DFT results

r2SCAN meta-GGA run on Ba5OS4 [I4] finished: density = 4.45 g/cm³, formation energy ΔEcp relative to the most competing phases = 60 meV/atom, cohesion energy = 4.92 eV atom⁻¹
r2SCAN+rVV10 run on SeS7 [C2/c] finished: density = 2.44 g/cm³, formation energy ΔEcp relative to the most competing phases = 12 meV/atom, cohesion energy = 3.00 eV atom⁻¹
r2SCAN+rVV10 run on InAlTe3 [Cm] finished: density = 5.14 g/cm³, formation energy ΔEcp relative to the most competing phases = 10 meV/atom, cohesion energy = 3.24 eV atom⁻¹
r2SCAN meta-GGA run on LaSi5 [C2/m] finished: density = 3.69 g/cm³, formation energy ΔEcp relative to the most competing phases = 187 meV/atom, cohesion energy = 4.71 eV atom⁻¹, electronic DOS g(EF) = 0.10 per eV per atom
r2SCAN meta-GGA run on CsTa(PO4)2 [P-3m1] finished: density = 4.03 g/cm³, formation energy ΔEcp relative to the most competing phases = 5 meV/atom, cohesion energy = 5.86 eV atom⁻¹
r2SCAN meta-GGA run on Li2Ta3N5 [C2/m] finished: density = 10.49 g/cm³, formation energy ΔEcp relative to the most competing phases = 20 meV/atom, cohesion energy = 6.39 eV atom⁻¹, electronic DOS g(EF) = 0.15 per eV per atom
r2SCAN meta-GGA run on Zr3ZnO [Cmcm] finished: density = 6.96 g/cm³, cohesion energy = 5.61 eV atom⁻¹, electronic DOS g(EF) = 0.625 per eV per atom
r2SCAN meta-GGA run on SrRu2B2 [Fddd] finished: density = 6.82 g/cm³, formation energy ΔEcp relative to the most competing phases = 54 meV/atom, cohesion energy = 5.69 eV atom⁻¹, electronic DOS g(EF) = 0.45 per eV per atom